r²SCAN+rVV10 predicts that the 119Sn Mössbauer spectrum of Ba2Sn2Bi in Cmmm has a δIS (Sn, rel. to CaSnO₃ or SnO₂) of 2.17 mm/s, a quadrupole splitting ΔEQ of Sn of 1.19 mm/s, an electric field gradient (EFG) Vzz at tin nuclei of -14.4 ×10²¹ V/m² and a (Vxx − Vyy)/Vzz at the Sn site of 0.02.
r²SCAN+rVV10 gives tin-119 Mössbauer spectra of MnSnS₃ in Pnma a δIS (Sn, rel. to CaSnO₃ or SnO₂) of 3.24 mm/s, a quadrupole splitting ΔEQ of Sn of 1.09 mm/s, an electric field gradient (EFG) Vzz at tin nuclei of -12.4 ×10²¹ V/m² and a (Vxx − Vyy)/Vzz at the Sn site of 0.58.
r2SCAN meta-GGA gives tin-119 Mössbauer spectra of MnRh₄Zn₂Sn in P4/mmm a δIS (Sn, rel. to CaSnO₃ or SnO₂) of 1.29 mm/s, a quadrupole splitting ΔEQ of Sn of -0.09 mm/s, an electric field gradient (EFG) Vzz at tin nuclei of 0.98 ×10²¹ V/m² and a (Vxx − Vyy)/Vzz at the Sn site of 0.66.
r2SCAN meta-GGA gives tin-119 Mössbauer spectra of Ag₆AuSn in Pmm2 a δIS (Sn, rel. to CaSnO₃ or SnO₂) of 2.05 mm/s and a quadrupole splitting ΔEQ of Sn of -0.04 mm/s.
r²SCAN+rVV10 predicts that tin-119 Mössbauer spectra of SnTe (tin monotelluride) in Pnma has a δIS (Sn, rel. to CaSnO₃ or SnO₂) of 3.27 mm/s, a quadrupole splitting ΔEQ of Sn of 0.74 mm/s, an electric field gradient (EFG) Vzz at tin nuclei of -8.86 ×10²¹ V/m² and a (Vxx − Vyy)/Vzz at the Sn site of 0.25.
r2SCAN meta-GGA gives tin-119 Mössbauer spectra of Ag₃SnSb in P2₁/m a δIS (Sn, rel. to CaSnO₃ or SnO₂) of 2.43 mm/s, a quadrupole splitting ΔEQ of Sn of -0.55 mm/s, an electric field gradient (EFG) Vzz at tin nuclei of 6.38 ×10²¹ V/m² and a (Vxx − Vyy)/Vzz at the Sn site of 0.55.
r2SCAN meta-GGA gives tin-119 Mössbauer spectra of La₃Ni₄Sn₂ in C2/m a δIS (Sn, rel. to CaSnO₃ or SnO₂) of 1.57 mm/s, a quadrupole splitting ΔEQ of Sn of 0.07 mm/s, an electric field gradient (EFG) Vzz at tin nuclei of -0.82 ×10²¹ V/m² and a (Vxx − Vyy)/Vzz at the Sn site of 0.61.
r²SCAN+rVV10 gives tin-119 Mössbauer spectra of Na₃Pu₃SnSe₈ in R3̄m a δIS (Sn, rel. to CaSnO₃ or SnO₂) of 1.84 mm/s, a quadrupole splitting ΔEQ of Sn of 0.17 mm/s, an electric field gradient (EFG) Vzz at tin nuclei of -2.08 ×10²¹ V/m² and a (Vxx − Vyy)/Vzz at the Sn site of 0.00.